Computed values

Ag2SeO4 (space group Fddd) by r2SCAN meta-GGA -> theoretical density 5.77 g/cm³, formation energy ΔE_cp relative to the most competing phases -55 meV per atom, cohesive energy per atom 3.34 eV per atom
Ag1 I6 Mo1 Rb2 (space group Fm-3m, no. 225) by HSE06 hybrid DFT -> theoretical density 4.80 g/cm³, formation energy ΔE_cp relative to the most competing phases 72 meV per atom
Al2 Ca3 Ir2 O12 (space group P1, no. 1) by r²SCAN+rVV10 -> theoretical density 6.00 g/cm³, formation energy ΔE_cp relative to the most competing phases 44 meV per atom, cohesive energy per atom 5.62 eV per atom
Mn1 Sb2 Te4 (space group R-3m, no. 166) by r²SCAN+rVV10 -> theoretical density 6.29 g/cm³, formation energy ΔE_cp relative to the most competing phases 8 meV per atom, cohesive energy per atom 2.97 eV per atom
Ge1 Te1 Th1 (space group P4/nmm, no. 129) by r²SCAN+rVV10 -> theoretical density 8.75 g/cm³, formation energy ΔE_cp relative to the most competing phases 44 meV per atom, cohesive energy per atom 5.38 eV per atom, total DOS at the Fermi energy 0.20 per eV per atom; vs experiment: Ge1 Te1 Th1 (tetragonal): density = 8.97 g/cm³ (powder, X-ray density)
Li3(CO3)F (space group P63mc) by r2SCAN meta-GGA -> theoretical density 2.19 g/cm³, formation energy ΔE_cp relative to the most competing phases 115 meV per atom, cohesive energy per atom 4.91 eV per atom
TmMgAg4 (space group F-43m) by r2SCAN meta-GGA -> theoretical density 8.75 g/cm³, formation energy ΔE_cp relative to the most competing phases 61 meV per atom, total DOS at the Fermi energy 0.53 per eV per atom
Ba1 Co1 F6 K1 (space group R-3m, no. 166) by r²SCAN+U -> theoretical density 4.43 g/cm³, formation energy ΔE_cp relative to the most competing phases 1 meV per atom
Al1 Fe1 Mn1 O4 (space group Imma, no. 74) by r²SCAN+U -> theoretical density 4.65 g/cm³, formation energy ΔE_cp relative to the most competing phases 69 meV per atom
La2Rh4As3P (space group P-4m2) by r2SCAN meta-GGA -> theoretical density 8.61 g/cm³, formation energy ΔE_cp relative to the most competing phases 43 meV per atom, cohesive energy per atom 5.27 eV per atom, total DOS at the Fermi energy 0.55 per eV per atom
Br1 I2 Li3 (space group P42/mmc, no. 131) by DFT (PBE) -> theoretical density 2.56 g/cm³, formation energy ΔE_cp relative to the most competing phases 45 meV per atom, cohesive energy per atom 2.78 eV per atom
Br1 Cl1 Cu1 (space group Cm, no. 8) by r²SCAN+rVV10 -> theoretical density 4.28 g/cm³, formation energy ΔE_cp relative to the most competing phases 2 meV per atom, cohesive energy per atom 2.92 eV per atom